Calculated properties

r2SCAN meta-GGA predicts that Ir-193 Mossbauer data on Sc<sub>2</sub>ZrIr (Pnma, #62) has a ΔE<sub>Q</sub>(Ir) of 5.33 mm/s, an electric field gradient V<sub>zz</sub> at Ir of 33.2 ×10²¹ V/m² and a η of the EFG at Ir of 0.51.
r2SCAN meta-GGA predicts that the a-AlO<sub>1.29</sub>N<sub>0.14</sub>–InGaAs<sub>2</sub> interface (remark: a learned potential made the glass; this method failed its lab check) has a volumetric mass density of the gate dielectric of 3.122 g cm⁻³ and a gate dielectric optical permittivity ε<sub>opt</sub> of 2.936.
r2SCAN + spin-orbit coupling predicts that Ta2VCo9 (P4/mmm) has a magnetocrystalline anisotropy coefficient of -0.44 MJ/m³ and a magnetocrystalline anisotropy (MCA) of -0.038 meV per magnetic atom.
r2SCAN meta-GGA predicts that Ba<sub>3</sub>Ag<sub>2</sub> (R-3, #148) has an average volume per atom of 41.2 Å3/atom.
r2SCAN + spin-orbit coupling predicts that ordered InSe<sub>0.75</sub>S<sub>0.25</sub> (P6<sub>3</sub>mc, #186) (remark: The undoped crystal's own electrons and holes change the coefficient by 10 μV/K or more up to 10¹⁸ per cm³ at 900 K, and the second set's often at heavier doping and lower temperature too. Those values hang on the gap, and on giving electrons and holes the same relaxation time. r2SCAN usually makes a gap too narrow. HSE06 gives these bands a gap of 1.25 eV) has a Seebeck coefficient at zero doping and T = 900 K of -228 μV/K.
HSE06 + spin-orbit coupling gives PtGeSe3 (C2/m) a Seebeck coefficient at zero doping and T = 600 K of -462 μV/K.
r2SCAN + spin-orbit coupling gives PbPdIrO<sub>6</sub> (P-31c, #163) a magnetocrystalline anisotropy coefficient of 25.9 MJ/m³ and a magnetocrystalline anisotropy (MCA) of 20 meV per magnetic atom.
r2SCAN + spin-orbit coupling gives electrons in PbTe (P63/mmc) (remark: The undoped crystal's own electrons and holes change the coefficient by 10 μV/K or more up to 10¹⁹ per cm³ at 300 K, up to 10²⁰ at 600 K and up to 10²⁰ at 900 K, and the second set's often at heavier doping and lower temperature too. Those values, of which some even have their sign reversed, hang on the overlap, and on giving electrons and holes the same relaxation time. r2SCAN can close a real gap. HSE06 gives these bands no gap) a Seebeck coefficient at room temperature and a carrier concentration of 1e+19 cm⁻³ of 3 μV/K.
r2SCAN+rVV10 with HSE06 band edges predicts that I-43d Bi4Ge3O12(100) on P4/nmm SnO(001) (remark: this method missed its lab check) has a conduction band offset (Bi<sub>4</sub>Ge<sub>3</sub>O<sub>12</sub> relative to SnO) of 1.13 eV.
r2SCAN meta-GGA predicts that La<sub>12</sub>YIn<sub>3</sub> (P4/mmm, #123) has an electric field gradient V<sub>zz</sub> at Y of -1.89 ×10²¹ V/m² and a η of the EFG at Y of 0.00.
HSE06 + spin-orbit coupling predicts that holes in HfRh3B (Pm-3m) has a Seebeck coefficient at room temperature and a carrier concentration of 1e+18 cm⁻³ of 15 μV/K, a Seebeck coefficient at room temperature and a carrier concentration of 1e+19 cm⁻³ of 234 μV/K, a Seebeck coefficient at room temperature and a carrier concentration of 1e+20 cm⁻³ of 240 μV/K and a Seebeck coefficient at room temperature and a carrier concentration of 1e+21 cm⁻³ of 73 μV/K.
r2SCAN+rVV10 predicts that ordered Cd<sub>0.2</sub>Zn<sub>0.8</sub>Te<sub>0.8</sub>S<sub>0.2</sub> (Imm2, #44) has an rms atomic displacement of cadmium per Cartesian direction at 298 K of 0.130 angstrom, an rms atomic displacement of zinc per Cartesian direction at 298 K of 0.124 angstrom, an rms atomic displacement of tellurium per Cartesian direction at 298 K of 0.108 angstrom and an rms atomic displacement of sulfur per Cartesian direction at 298 K of 0.109 angstrom.
r2SCAN+rVV10 predicts that Sb(0001) on top of C49-type TiSi<sub>2</sub>(111) has an effective work of adhesion min(W<sub>sep</sub>, 2γ_metal) of 0.67 J/m².
r2SCAN meta-GGA gives ZnAuO<sub>2</sub> (R-3m, #166) an electric field gradient V<sub>zz</sub> at Au of -33.0 ×10²¹ V/m² and a η of the EFG at Au of 0.00.
r2SCAN+U gives Sr3CoTaO7 (Aea2) a magnitude of the Co spin magnetic moment with spin-orbit coupling of 2.85 μ_B.
HSE06 hybrid DFT gives holes in BaDy2PdO5 (P4/mbm) a Seebeck coefficient at 900 K and a carrier concentration of 1e+18 cm⁻³ of 858 μV/K, a Seebeck coefficient at 900 K and a carrier concentration of 1e+19 cm⁻³ of 659 μV/K, a Seebeck coefficient at 900 K and a carrier concentration of 1e+20 cm⁻³ of 461 μV/K and a Seebeck coefficient at 900 K and a carrier concentration of 1e+21 cm⁻³ of 263 μV/K.
HSE06 hybrid DFT predicts that a B interstitial in alpha-LaB<sub>3</sub>O<sub>6</sub> (remark: further charges may be stable) has a (2-/3-) triple acceptor level above the valence band of 6.30 eV and a (2-/3-) triple acceptor level below the conduction band of 1.10 eV.
r2SCAN+rVV10 shifted to the HSE06 gap predicts that C<sub>26</sub>H<sub>42</sub>Si<sub>2</sub> (P-1, #2) has a V<sub>d</sub> of 6.4.
r2SCAN + spin-orbit coupling predicts that hole transport in InTeSe<sub>3</sub> (P2<sub>1</sub>/m, #11) (remark: The undoped crystal's own electrons and holes change the coefficient by 10 μV/K or more up to 10²¹ per cm³ at 300 K, up to 10²¹ at 600 K and up to 10²¹ at 900 K, and the second set's often at heavier doping and lower temperature too. Those values hang on the overlap, and on giving electrons and holes the same relaxation time. r2SCAN can close a real gap. HSE06 gives these bands no gap) has a (S²σ/τ)_max at T = 600 K of 6.7 ×10¹⁰ W/(m K² s) and a (S²σ/τ)_max at T = 900 K of 9.0 ×10¹⁰ W/(m K² s).
r2SCAN meta-GGA gives Ba2AuAl4Si3 (P-4m2) an electric field gradient V<sub>zz</sub> at Au of -24.8 ×10²¹ V/m² and a η of the EFG at Au of 0.00.
r2SCAN meta-GGA predicts that the 193Ir Mössbauer spectrum of AgSnIrS3 (Cmcm) has a ΔE<sub>Q</sub>(Ir) of -2.29 mm/s, an electric field gradient V<sub>zz</sub> at Ir of -13.0 ×10²¹ V/m² and a η of the EFG at Ir of 0.95.
r2SCAN meta-GGA predicts that the a-Al<sub>0.8</sub>La<sub>0.2</sub>O<sub>1.5</sub>–Ge interface (remark: a learned potential made the glass; this method failed its lab check) has a volumetric mass density of the gate dielectric of 3.713 g cm⁻³ and a gate dielectric optical permittivity ε<sub>opt</sub> of 2.930.
r2SCAN meta-GGA predicts that NaAuGe (Imm2, #44) has an electric field gradient V<sub>zz</sub> at Au of 24.2 ×10²¹ V/m², a η of the EFG at Au of 0.02, an Au NQCC (absolute value) of 321 MHz and a highest nuclear quadrupole resonance frequency of gold of 160 MHz.
r2SCAN + spin-orbit coupling gives ScCo<sub>5</sub>Ga<sub>7</sub> (Imm2, #44) a magnetocrystalline anisotropy coefficient of 0.018 MJ/m³ and a magnetocrystalline anisotropy (MCA) of 0.0039 meV per magnetic atom.